First-principles data

DFT (r2SCAN) predicts that ordered In0.4Ga0.6P0.8As0.2 (space group Cm, no. 8) (external pressure of 4 GPa) (remark: doubtful) has an effective mass of electrons of 0.21 m_e.
PET-MAD-S 1.6 (machine-learned potential) predicts that Li2SrNb2O7 (space group I4/mmm, no. 139) (-0.5% isotropic strain within the (001) plane) has an elastic strain energy of 0.591 meV per atom and a half-trace of the in-plane stress tensor (compression negative) of -1.619 GPa.
HSE03 gives Cu8In3Sn (space group R3m, no. 160) a cell volume per atom of 15.3 Å^3/atom.
GFN1-xTB (tight binding) gives C (space group Fd-3m) a ΔE relative to C2/m of -185.8 meV per atom.
PBEsol+DMFT predicts that RuTiTaO6 (space group P42nm, no. 102) has a highest long-lived on-site d-electron moment in the paramagnetic (PM) phase of 0.909 μB and a largest instantaneous d-shell moment m_inst of 1.406 μB.
DFT (r2SCAN) gives CrAu5 (space group Cmmm, no. 65) (-3.6% strain along [010], no Poisson relaxation) an electronic density of states near the Fermi level (within about 0.2 eV) of 0.306 states/eV per atom, a spin polarization near the Fermi level of -6.92 % and a largest atomic spin magnetic moment of 3.854 μB.
DFT (r2SCAN) predicts that NbNiPt (space group Pma2, no. 28) has an electronic density of states near the Fermi level (within about 0.4 eV) of 0.906 states/eV per atom, a spin polarization near the Fermi level of 4.15 % and a largest atomic spin magnetic moment of 0.560 μB.
SevenNet-l3i5+D3(BJ) (machine-learned potential) predicts that BaAgNaSe2 (space group Cmme) (on the lattice of BaAgCuSe2) has a GH of 17.86 GPa, a polycrystalline Young's modulus (Hill) of 48.97 GPa, a ν (Hill average) of 0.371, an aggregate compressional wave velocity VP of 3.813 km s⁻¹, a vt (polycrystal) of 1.729 km s⁻¹ and a ΘD (elastic) of 202.1 K.